Simulation summary

At the PET-OMat-S (machine-learned potential) level, Zn5NiO6 (space group C2/m) (+1.5% shear strain between [100] and [010]) (remark: without LO-TO splitting) shows a highest zone-center phonon frequency of 487 cm-1. According to DFT (r2SCAN), Ca2FeO3 (space group P-3m1) (remark: without LO-TO splitting) has a highest zone-center phonon frequency of 518 cm-1. According to DFT (r2SCAN), Cs2PbZn2Te4 (space group C2/m, no. 12) (remark: without LO-TO splitting) has a highest zone-center phonon frequency of 193 cm-1. At the MACE-MPA-0 (machine-learned potential) level, WSe3 (space group Im-3, no. 204) ((001) plane strained biaxially by -3%, remaining dimensions unchanged) (remark: without LO-TO splitting) shows a highest zone-center phonon frequency of 253 cm-1. According to DFT-PBEsol, ordered Si0.5Sn0.5 (space group P6_3mc, no. 186) (remark: without LO-TO splitting) has a highest zone-center phonon frequency of 343 cm-1. At the BEEF-vdW level, ordered In0.5Al0.5Sb0.25As0.75 (space group P-4m2, no. 115) (remark: without LO-TO splitting) shows a highest zone-center phonon frequency of 338 cm-1. At the DFT (r2SCAN) level, La2Zn3InAl4 (space group Amm2, no. 38) (remark: without LO-TO splitting) shows a highest zone-center phonon frequency of 285 cm-1. At the MACE-MPA-0 (machine-learned potential) level, Ti2TaMo2 (space group R-3m, no. 166) (remark: without LO-TO splitting) shows a highest zone-center phonon frequency of 235 cm-1. According to DFT-PBEsol, MgZn4S3Se2 (space group R3m) (+1.2% uniaxial strain along [1-100]) (remark: without LO-TO splitting) has a highest zone-center phonon frequency of 377 cm-1. At the DFT (r2SCAN) level, MgPb2Sn2Se5 (space group Imm2, no. 44) (remark: without LO-TO splitting) shows a highest zone-center phonon frequency of 212 cm-1. According to DFT (r2SCAN), BaHgO2 (space group P63/mmc) (remark: without LO-TO splitting) has a highest zone-center phonon frequency of 708 cm-1. At the DFT (r2SCAN) level, Cs3Au2Br (space group Immm, no. 71) (at 1 GPa) (remark: without LO-TO splitting) shows a highest zone-center phonon frequency of 93 cm-1.